Crystal; Space group; Case; Method; Calculated lowest direct bandgap [eV]
HfSiO4; I4_1/amd, no. 141; shear strain of +4.5% between the [110] and [001] directions; SCAN; 6.278
Y4S4TeSe; C2/m, no. 12; -; HSE06 hybrid DFT; 2.847
AlBAs2; R3m, no. 160; -; r2SCAN+D3(BJ); 0.897
α-NaAlO2; R-3m, no. 166; -; HSE06 hybrid DFT; 6.913
LiAgIn2Te4; I-4; -; MS2; 1.110
LiScSTe; Cc, no. 9; -; GGA-PBEsol; 1.982
MgCdHg2Se4; I-42m, no. 121; -; PBE0; 1.693
CuAu-ordered GaAlN2; -; -; PBEsol+D3(BJ); 2.981